Calculated properties

We ran r2SCAN+D3(BJ)-ATM on a substitutional iodine impurity at the sulfur site in LaCu₂Bi₂S₂O₄ [C2/m, monoclinic] (site fraction 1/8) and found that its density of electronic states g(E) within roughly 0.4 eV on either side of the Fermi level is 0.273 states/eV per atom.